At the r2SCAN level, Si-terminated CoSi₂(111)/Ta-terminated TaN(0001) (WC type) coincidence interface with Zr on the Co site (area per solute 0.86 nm², supercell with 7:12 surface cells, rotation angle 10.9°, in-plane strains in TaN of -2.2% and -2.2%) (remark: not checked against measurements; an idealized interface, with no sites tried inside the TaN; the conductor would break within itself first) shows a free-surface segregation energy from its most stable form, off the lattice sites beside an empty Co site, in bulk CoSi2 (negative if bound) (solute on the CoSi2 fracture surface) of -2.47 eV.